Calculated properties

scalar-relativistic PBE0 gives a single gas-phase pair of neutral B and W atoms (lowest-energy state found, classical scattering from the repulsive branch, as a function of c.m. collision energy) (remark: not checked against measurements) a transport cross section at 100 eV of 2.50 Å², a transport cross section at 300 eV of 1.47 Å², a transport cross section at 1000 eV of 0.710 Å² and a transport cross section at 3000 eV of 0.324 Å².